{"compound": "gas-phase reaction Ga(C2H5)3 + CH3OH → Ga(C2H5)2(CH3O) + C2H6", "method": "transition-state theory with Eckart tunneling on PBE0-D3(BJ)//ωB97X-D3(BJ)", "remark": "the same calculation in ωB97M-V missed its lab check on rates", "log10 rate constant (cm3 molecule-1 s-1, 100 °C, high-P limit)": -18.0, "log10 rate constant (cm3 molecule-1 s-1, 200 °C, high-P limit)": -17.3, "log10 rate constant (cm3 molecule-1 s-1, 300 °C, high-P limit)": -16.8, "log10 rate constant (cm3 molecule-1 s-1, 400 °C, high-P limit)": -16.4}
{"compound": "the gas-phase reaction HfCp2Cl2 + cyclo[NHSiH2NHSiH2] → Hf(NHSiH2NHSiH2(cyclo[CHCHCHCHCH]))CpCl2", "system": "second reactant: a molecular model of a silazane ring of two Si; surface modeled: silicon nitride", "method": "transition-state theory with Eckart tunneling on r2SCAN-D4//ωB97X-D3(BJ)", "remark": "not checked against measurements; a structure keeps a stray imaginary mode", "log10 rate constant (cm3 molecule-1 s-1, 100 °C, high-P limit)": -28.5, "log10 rate constant (cm3 molecule-1 s-1, 200 °C, high-P limit)": -25.9, "log10 rate constant (cm3 molecule-1 s-1, 300 °C, high-P limit)": -24.1, "log10 rate constant (cm3 molecule-1 s-1, 400 °C, high-P limit)": -22.9}
{"compound": "the gas-phase reaction Si(CH3)3(N(CH3)2) + C6H5OH → Si(CH3)3(OC6H5) + HN(CH3)2", "system": "second reactant: a molecular model of a phenolic hydroxyl; surface modeled: an oxidised carbon mask, or a resist", "method": "transition-state theory with Eckart tunneling on PBE0-D3(BJ)//ωB97X-D3(BJ)", "remark": "not checked against measurements; part of the path wasn't followed, so the barrier may be higher", "log10 rate constant (cm3 molecule-1 s-1, 100 °C, high-P limit)": -23.1, "log10 rate constant (cm3 molecule-1 s-1, 200 °C, high-P limit)": -21.7, "log10 rate constant (cm3 molecule-1 s-1, 300 °C, high-P limit)": -20.8, "log10 rate constant (cm3 molecule-1 s-1, 400 °C, high-P limit)": -20.2}
{"compound": "homogeneous gas reaction in which PtCl2(CO)2 oxidatively adds SiH2Cl2 to afford Pt(SiH2Cl)Cl3(CO)2", "method": "transition-state theory with Eckart tunneling on PBE0-D3(BJ)//ωB97X-D3(BJ)", "remark": "the same calculation in ωB97M-V missed its lab check on rates; part of the path wasn't followed, so the barrier may be higher; may be far slower at low pressure", "log10 rate constant (cm3 molecule-1 s-1, 100 °C, high-P limit)": -40.6, "log10 rate constant (cm3 molecule-1 s-1, 200 °C, high-P limit)": -35.2, "log10 rate constant (cm3 molecule-1 s-1, 300 °C, high-P limit)": -31.7, "log10 rate constant (cm3 molecule-1 s-1, 400 °C, high-P limit)": -29.2}
{"compound": "gas-phase abstraction Pt(CH3)2(cod) + H → Pt(CH2)(CH3)(cod) + H2", "system": "cod: 1,5-cyclooctadiene", "method": "transition-state theory with Eckart tunneling on PBE0-D3(BJ)//ωB97X-D3(BJ)", "remark": "not checked against measurements", "log10 rate constant (cm3 molecule-1 s-1, 100 °C, high-P limit)": -12.0, "log10 rate constant (cm3 molecule-1 s-1, 200 °C, high-P limit)": -11.8, "log10 rate constant (cm3 molecule-1 s-1, 300 °C, high-P limit)": -11.6, "log10 rate constant (cm3 molecule-1 s-1, 400 °C, high-P limit)": -11.4}
{"compound": "gas-phase ligand exchange Pt(CH3)2(cod) + AlH3 → PtH(CH3)(cod) + AlH2(CH3)", "system": "cod: 1,5-cyclooctadiene", "method": "transition-state theory with Eckart tunneling on PW6B95-D3(BJ)//ωB97X-D3(BJ)", "remark": "not checked against measurements; one step's saddle wasn't found in DFT; overstated, as the saddle lies below the reactants", "log10 rate constant (cm3 molecule-1 s-1, 100 °C, high-P limit)": -9.4, "log10 rate constant (cm3 molecule-1 s-1, 200 °C, high-P limit)": -9.4, "log10 rate constant (cm3 molecule-1 s-1, 300 °C, high-P limit)": -9.5, "log10 rate constant (cm3 molecule-1 s-1, 400 °C, high-P limit)": -10.0}
{"compound": "exchange reaction WCl6(g) + AlI3(g) → WCl5I(g) + AlClI2(g)", "method": "transition-state theory with Eckart tunneling on PW6B95-D3(BJ)//ωB97X-D3(BJ)", "remark": "not checked against measurements", "log10 rate constant (cm3 molecule-1 s-1, 100 °C, high-P limit)": -15.9, "log10 rate constant (cm3 molecule-1 s-1, 200 °C, high-P limit)": -15.8, "log10 rate constant (cm3 molecule-1 s-1, 300 °C, high-P limit)": -15.7, "log10 rate constant (cm3 molecule-1 s-1, 400 °C, high-P limit)": -15.6}
{"compound": "gas-phase addition reaction of WO2Cl2 with SiH4 giving WO(SiH3)(OH)Cl2", "method": "transition-state theory with Eckart tunneling on ωB97M-V//ωB97X-D3(BJ)", "remark": "not checked against measurements; may be far slower at low pressure", "log10 rate constant (cm3 molecule-1 s-1, 100 °C, high-P limit)": -36.0, "log10 rate constant (cm3 molecule-1 s-1, 200 °C, high-P limit)": -31.3, "log10 rate constant (cm3 molecule-1 s-1, 300 °C, high-P limit)": -28.1, "log10 rate constant (cm3 molecule-1 s-1, 400 °C, high-P limit)": -25.8}
{"compound": "the gas-phase ligand exchange TiF4 + Al(CH3)3 → Ti(CH3)F3 + Al(CH3)2F", "method": "transition-state theory with Eckart tunneling on ωB97M-V//ωB97X-D3(BJ)", "remark": "not checked against measurements; overstated, as the saddle lies below the reactants", "log10 rate constant (cm3 molecule-1 s-1, 100 °C, high-P limit)": -9.5, "log10 rate constant (cm3 molecule-1 s-1, 200 °C, high-P limit)": -9.6, "log10 rate constant (cm3 molecule-1 s-1, 300 °C, high-P limit)": -10.1, "log10 rate constant (cm3 molecule-1 s-1, 400 °C, high-P limit)": -10.5}
{"compound": "gas-phase reaction Mo(CO)5 + Si(OH)(CH3)(OSiH3)2 → MoH(OSi(CH3)(OSiH3)2)(CO)5", "system": "second reactant: a molecular model of a silanol beside a methyl; surface modeled: a low-k organosilicate", "method": "transition-state theory with Eckart tunneling on r2SCAN-D4//ωB97X-D3(BJ)", "remark": "not checked against measurements", "log10 rate constant (cm3 molecule-1 s-1, 100 °C, high-P limit)": -24.8, "log10 rate constant (cm3 molecule-1 s-1, 200 °C, high-P limit)": -23.1, "log10 rate constant (cm3 molecule-1 s-1, 300 °C, high-P limit)": -22.0, "log10 rate constant (cm3 molecule-1 s-1, 400 °C, high-P limit)": -21.1}
{"compound": "gas-phase reaction HfCl4 + Si(NH2)(OSiH3)3 → Hf(NH2)Cl3 + SiCl(OSiH3)3", "system": "second reactant: a molecular model of an amino group on oxide; surface modeled: silicon oxynitride", "method": "transition-state theory with Eckart tunneling on PBE0-D3(BJ)//ωB97X-D3(BJ)", "remark": "not checked against measurements; the pair has a much lower bound form, so the molecule may stay on the site instead; another of the model's groups binds in the highest saddle, which may lie too low; overstated, as the saddle lies below the reactants", "log10 rate constant (cm3 molecule-1 s-1, 100 °C, high-P limit)": -18.5, "log10 rate constant (cm3 molecule-1 s-1, 200 °C, high-P limit)": -18.4, "log10 rate constant (cm3 molecule-1 s-1, 300 °C, high-P limit)": -18.2, "log10 rate constant (cm3 molecule-1 s-1, 400 °C, high-P limit)": -18.1}
{"compound": "gas-phase reaction ScBr3 + HCOOH → Sc(HCOO)Br2 + HBr", "method": "transition-state theory with Eckart tunneling on PBE0-D3(BJ)//ωB97X-D3(BJ)", "remark": "the same calculation in ωB97M-V missed its lab check on rates; in ωB97M-V at 300 °C it's limited by collisions, so only an upper bound; overstated, as the saddle lies below the reactants", "log10 rate constant (cm3 molecule-1 s-1, 100 °C, high-P limit)": -9.5, "log10 rate constant (cm3 molecule-1 s-1, 200 °C, high-P limit)": -9.4, "log10 rate constant (cm3 molecule-1 s-1, 300 °C, high-P limit)": -9.5, "log10 rate constant (cm3 molecule-1 s-1, 400 °C, high-P limit)": -9.7}
{"compound": "the gas-phase abstraction Al(CH3)2Cl + OH → Al(CH2)(CH3)Cl + H2O", "method": "transition-state theory with Eckart tunneling on ωB97M-V//ωB97X-D3(BJ)", "remark": "in ωB97M-V at 300 °C it's limited by collisions, so only an upper bound; overstated, as the saddle lies below the reactants; the pair may be trapped as a complex", "log10 rate constant (cm3 molecule-1 s-1, 100 °C, high-P limit)": -9.2, "log10 rate constant (cm3 molecule-1 s-1, 200 °C, high-P limit)": -9.2, "log10 rate constant (cm3 molecule-1 s-1, 300 °C, high-P limit)": -9.1, "log10 rate constant (cm3 molecule-1 s-1, 400 °C, high-P limit)": -9.1}
{"compound": "the gas-phase reaction Al(CH3CH(CH3)O)(CH3)2 + cyclo[OSiH2OSiH2] → Al(OSiH2OSiH2CH3)(CH3CH(CH3)O)(CH3)", "system": "second reactant: a molecular model of a siloxane ring of two Si; surface modeled: silica", "method": "transition-state theory with Eckart tunneling on r2SCAN-D4//ωB97X-D3(BJ)", "remark": "not checked against measurements; overstated, as the saddle lies below the reactants", "log10 rate constant (cm3 molecule-1 s-1, 100 °C, high-P limit)": -9.6, "log10 rate constant (cm3 molecule-1 s-1, 200 °C, high-P limit)": -10.6, "log10 rate constant (cm3 molecule-1 s-1, 300 °C, high-P limit)": -11.6, "log10 rate constant (cm3 molecule-1 s-1, 400 °C, high-P limit)": -12.2}
{"compound": "gas-phase oxidative addition Rh(C2H4)Cp + CH3CH2I → Rh(C2H4)(C2H5)CpI", "method": "transition-state theory with Eckart tunneling on ωB97M-V//ωB97X-D3(BJ)", "remark": "this method missed its lab check on rates; may be far slower at low pressure; backside and radical paths weren't searched", "log10 rate constant (cm3 molecule-1 s-1, 100 °C, high-P limit)": -17.9, "log10 rate constant (cm3 molecule-1 s-1, 200 °C, high-P limit)": -17.3, "log10 rate constant (cm3 molecule-1 s-1, 300 °C, high-P limit)": -16.9, "log10 rate constant (cm3 molecule-1 s-1, 400 °C, high-P limit)": -16.6}
{"compound": "gas-phase reaction Si(OCH3)3(CH2CH2CH3) + Si(O)(OSiH3)3 → Si(OCH3)3(CH2CH2CH2) + Si(OH)(OSiH3)3", "system": "second reactant: a molecular model of a non-bridging oxygen, which is an Si-O radical; surface modeled: silica", "method": "transition-state theory with Eckart tunneling on ωB97M-V//ωB97X-D3(BJ)", "remark": "not checked against measurements; overstated, as the saddle lies below the reactants", "log10 rate constant (cm3 molecule-1 s-1, 100 °C, high-P limit)": -14.2, "log10 rate constant (cm3 molecule-1 s-1, 200 °C, high-P limit)": -14.9, "log10 rate constant (cm3 molecule-1 s-1, 300 °C, high-P limit)": -15.3, "log10 rate constant (cm3 molecule-1 s-1, 400 °C, high-P limit)": -15.6}
{"compound": "gas-phase addition reaction of MoO2Cl2 with HI giving MoO(OH)Cl2I", "method": "transition-state theory with Eckart tunneling on r2SCAN-D4//ωB97X-D3(BJ)", "remark": "not checked against measurements; may be far slower at low pressure", "log10 rate constant (cm3 molecule-1 s-1, 100 °C, high-P limit)": -20.2, "log10 rate constant (cm3 molecule-1 s-1, 200 °C, high-P limit)": -18.9, "log10 rate constant (cm3 molecule-1 s-1, 300 °C, high-P limit)": -17.9, "log10 rate constant (cm3 molecule-1 s-1, 400 °C, high-P limit)": -17.2}
{"compound": "gas-phase addition reaction of WO2Cl2 with Si2H6 giving W(SiH3O)2Cl2", "method": "transition-state theory with Eckart tunneling on ωB97M-V//ωB97X-D3(BJ)", "remark": "not checked against measurements; spin-contaminated; needs a change of spin, so may be far slower; may be far slower at low pressure; a path in another spin may be far faster; strong spin-orbit coupling is left out", "log₁₀ k∞ at 100 °C (singlet PES, k∞ in cm³ molec⁻¹ s⁻¹)": -43.3, "log₁₀ k∞ at 200 °C (singlet PES, k∞ in cm³ molec⁻¹ s⁻¹)": -37.2, "log₁₀ k∞ at 300 °C (singlet PES, k∞ in cm³ molec⁻¹ s⁻¹)": -33.3, "log₁₀ k∞ at 400 °C (singlet PES, k∞ in cm³ molec⁻¹ s⁻¹)": -30.5}
{"compound": "the gas-phase reaction MoO2Br2 + SiH3NHSiH3 → MoO(N(SiH3)2)(OH)Br2", "system": "second reactant: a molecular model of an imide bridge; surface modeled: silicon nitride", "method": "transition-state theory with Eckart tunneling on ωB97M-V//ωB97X-D3(BJ)", "remark": "not checked against measurements", "log10 rate constant (cm3 molecule-1 s-1, 100 °C, high-P limit)": -30.3, "log10 rate constant (cm3 molecule-1 s-1, 200 °C, high-P limit)": -27.4, "log10 rate constant (cm3 molecule-1 s-1, 300 °C, high-P limit)": -25.4, "log10 rate constant (cm3 molecule-1 s-1, 400 °C, high-P limit)": -23.9}
{"compound": "the gas-phase oxidative addition Ru(CH3)Cp(CO) + NH3 → RuH(CH3)(NH2)Cp(CO)", "method": "transition-state theory with Eckart tunneling on r2SCAN-D4//ωB97X-D3(BJ)", "remark": "the same calculation in ωB97M-V missed its lab check on rates; may be far slower at low pressure", "log10 rate constant (cm3 molecule-1 s-1, 100 °C, high-P limit)": -17.2, "log10 rate constant (cm3 molecule-1 s-1, 200 °C, high-P limit)": -16.5, "log10 rate constant (cm3 molecule-1 s-1, 300 °C, high-P limit)": -16.1, "log10 rate constant (cm3 molecule-1 s-1, 400 °C, high-P limit)": -15.7}
{"compound": "the gas-phase oxidative addition IrCl(CO)3 + H2O → IrH(OH)Cl(CO)3", "method": "transition-state theory with Eckart tunneling on PW6B95-D3(BJ)//ωB97X-D3(BJ)", "remark": "the same calculation in ωB97M-V missed its lab check on rates; may be far slower at low pressure", "log10 rate constant (cm3 molecule-1 s-1, 100 °C, high-P limit)": -39.9, "log10 rate constant (cm3 molecule-1 s-1, 200 °C, high-P limit)": -34.4, "log10 rate constant (cm3 molecule-1 s-1, 300 °C, high-P limit)": -30.7, "log10 rate constant (cm3 molecule-1 s-1, 400 °C, high-P limit)": -28.0}
{"compound": "gas-phase abstraction Rh(MeCp)(chd) + H → Rh(cyclo[C(CH2)CHCHCHCH])(chd) + H2", "system": "chd: 1,3-cyclohexadiene", "method": "transition-state theory with Eckart tunneling on ωB97M-V//ωB97X-D3(BJ)", "remark": "not checked against measurements", "log10 rate constant (cm3 molecule-1 s-1, 100 °C, high-P limit)": -15.1, "log10 rate constant (cm3 molecule-1 s-1, 200 °C, high-P limit)": -14.3, "log10 rate constant (cm3 molecule-1 s-1, 300 °C, high-P limit)": -13.8, "log10 rate constant (cm3 molecule-1 s-1, 400 °C, high-P limit)": -13.4}
{"compound": "the gas-phase ligand exchange SiHCl3 + AlI3 → SiHCl2I + AlClI2", "method": "transition-state theory with Eckart tunneling on PBE0-D3(BJ)//ωB97X-D3(BJ)", "remark": "not checked against measurements", "log10 rate constant (cm3 molecule-1 s-1, 100 °C, high-P limit)": -21.7, "log10 rate constant (cm3 molecule-1 s-1, 200 °C, high-P limit)": -20.4, "log10 rate constant (cm3 molecule-1 s-1, 300 °C, high-P limit)": -19.5, "log10 rate constant (cm3 molecule-1 s-1, 400 °C, high-P limit)": -18.8}
{"compound": "the gas-phase protolysis ZrCl4 + CH3OH → Zr(CH3O)Cl3 + HCl", "method": "transition-state theory with Eckart tunneling on PW6B95-D3(BJ)//ωB97X-D3(BJ)", "remark": "the same calculation in ωB97M-V missed its lab check on rates", "log10 rate constant (cm3 molecule-1 s-1, 100 °C, high-P limit)": -14.7, "log10 rate constant (cm3 molecule-1 s-1, 200 °C, high-P limit)": -14.5, "log10 rate constant (cm3 molecule-1 s-1, 300 °C, high-P limit)": -14.3, "log10 rate constant (cm3 molecule-1 s-1, 400 °C, high-P limit)": -14.2}
{"compound": "gas-phase protolytic ligand exchange between WF6 and (CH3)3CNH2 forming W((CH3)3CNH)F5 and HF", "method": "transition-state theory with Eckart tunneling on PBE0-D3(BJ)//ωB97X-D3(BJ)", "remark": "the same calculation in ωB97M-V missed its lab check on rates", "log10 rate constant (cm3 molecule-1 s-1, 100 °C, high-P limit)": -27.7, "log10 rate constant (cm3 molecule-1 s-1, 200 °C, high-P limit)": -25.1, "log10 rate constant (cm3 molecule-1 s-1, 300 °C, high-P limit)": -23.3, "log10 rate constant (cm3 molecule-1 s-1, 400 °C, high-P limit)": -22.1}
{"compound": "the gas-phase reaction Hf(CH3)2Cp2 + cyclo[OSiH2OSiH2] → Hf(OSiH2OSiH2CH3)(CH3)Cp2", "system": "second reactant: a molecular model of a siloxane ring of two Si; surface modeled: silica", "method": "transition-state theory with Eckart tunneling on ωB97M-V//ωB97X-D3(BJ)", "remark": "not checked against measurements; overstated, as the saddle lies below the reactants", "log10 rate constant (cm3 molecule-1 s-1, 100 °C, high-P limit)": -17.3, "log10 rate constant (cm3 molecule-1 s-1, 200 °C, high-P limit)": -17.1, "log10 rate constant (cm3 molecule-1 s-1, 300 °C, high-P limit)": -17.0, "log10 rate constant (cm3 molecule-1 s-1, 400 °C, high-P limit)": -16.9}
{"compound": "the gas-phase protolysis Pt(CH3)2(cod) + HCOOH → Pt(HCOO)(CH3)(cod) + CH4", "system": "cod: 1,5-cyclooctadiene", "method": "transition-state theory with Eckart tunneling on ωB97M-V//ωB97X-D3(BJ)", "remark": "this method missed its lab check on rates", "log10 rate constant (cm3 molecule-1 s-1, 100 °C, high-P limit)": -25.2, "log10 rate constant (cm3 molecule-1 s-1, 200 °C, high-P limit)": -23.1, "log10 rate constant (cm3 molecule-1 s-1, 300 °C, high-P limit)": -21.6, "log10 rate constant (cm3 molecule-1 s-1, 400 °C, high-P limit)": -20.6}
{"compound": "the gas-phase reaction HfCp2Cl2 + C6H5OH → Hf(OC6H5)Cp2Cl + HCl", "system": "second reactant: a molecular model of a phenolic hydroxyl; surface modeled: an oxidised carbon mask, or a resist", "method": "transition-state theory with Eckart tunneling on PBE0-D3(BJ)//ωB97X-D3(BJ)", "remark": "not checked against measurements", "log10 rate constant (cm3 molecule-1 s-1, 100 °C, high-P limit)": -19.7, "log10 rate constant (cm3 molecule-1 s-1, 200 °C, high-P limit)": -19.1, "log10 rate constant (cm3 molecule-1 s-1, 300 °C, high-P limit)": -18.7, "log10 rate constant (cm3 molecule-1 s-1, 400 °C, high-P limit)": -18.4}
{"compound": "exchange reaction TaF5(g) + BCl3(g) → TaClF4(g) + BCl2F(g)", "method": "transition-state theory with Eckart tunneling on r2SCAN-D4//ωB97X-D3(BJ)", "remark": "not checked against measurements; overstated, as the saddle lies below the reactants", "log10 rate constant (cm3 molecule-1 s-1, 100 °C, high-P limit)": -11.2, "log10 rate constant (cm3 molecule-1 s-1, 200 °C, high-P limit)": -11.9, "log10 rate constant (cm3 molecule-1 s-1, 300 °C, high-P limit)": -12.4, "log10 rate constant (cm3 molecule-1 s-1, 400 °C, high-P limit)": -12.7}
{"compound": "homogeneous gas reaction in which Ni(PF3)3 oxidatively adds NH3 to afford NiH(NH2)(PF3)3", "method": "transition-state theory with Eckart tunneling on ωB97M-V//ωB97X-D3(BJ)", "remark": "this method missed its lab check on rates; needs a change of spin, so may be far slower; may be far slower at low pressure; a path in another spin may be far faster", "log10 of the HPL rate coefficient (cm³ molecule⁻¹ s⁻¹) on the triplet PES at 100 °C": -50.2, "log10 of the HPL rate coefficient (cm³ molecule⁻¹ s⁻¹) on the triplet PES at 200 °C": -42.3, "log10 of the HPL rate coefficient (cm³ molecule⁻¹ s⁻¹) on the triplet PES at 300 °C": -37.1, "log10 of the HPL rate coefficient (cm³ molecule⁻¹ s⁻¹) on the triplet PES at 400 °C": -33.4}
{"compound": "gas-phase reaction CoCp(CO) + cyclo[NHSiH2NHSiH2] → CoH(cyclo[NSiH2NHSiH2])Cp(CO)", "system": "second reactant: a molecular model of a silazane ring of two Si; surface modeled: silicon nitride", "method": "transition-state theory with Eckart tunneling on ωB97M-V//ωB97X-D3(BJ)", "remark": "not checked against measurements; a structure keeps a stray imaginary mode; needs a change of spin, so may be far slower", "log₁₀ k∞ at 100 °C (singlet PES, k∞ in cm³ molec⁻¹ s⁻¹)": -27.4, "log₁₀ k∞ at 200 °C (singlet PES, k∞ in cm³ molec⁻¹ s⁻¹)": -25.1, "log₁₀ k∞ at 300 °C (singlet PES, k∞ in cm³ molec⁻¹ s⁻¹)": -23.5, "log₁₀ k∞ at 400 °C (singlet PES, k∞ in cm³ molec⁻¹ s⁻¹)": -22.3}
{"compound": "gas-phase reaction NbF5 + N2H4 → Nb(NH2NH)F4 + HF", "method": "transition-state theory with Eckart tunneling on PBE0-D3(BJ)//ωB97X-D3(BJ)", "remark": "the same calculation in ωB97M-V missed its lab check on rates; the pair may be trapped as a complex", "log10 rate constant (cm3 molecule-1 s-1, 100 °C, high-P limit)": -16.6, "log10 rate constant (cm3 molecule-1 s-1, 200 °C, high-P limit)": -16.2, "log10 rate constant (cm3 molecule-1 s-1, 300 °C, high-P limit)": -15.9, "log10 rate constant (cm3 molecule-1 s-1, 400 °C, high-P limit)": -15.6}